Computed values

According to a mean-field microkinetic model on optB88-vdW//rev-vdW-DF2 (worse than guessing on published processes), Mo-on-Mo(110) thermal ALD (MoO$_{2}$(acac)2 → CH$_{3}$CH(CH$_{3}$)OH) (doses: 10 Pa for 2 s then 100 Pa for 10 s, with 5 s purges, acac: acetylacetonate) (remark: this model missed its lab check; the model has no sink for the precursor's carbon, so any that stays limits growth; no growth of Mo, with solid C favoured; that may be false, as this functional puts deposition too far uphill; not yet steady) has a net per-cycle Mo growth at 400 °C of 0.0051 atoms/nm².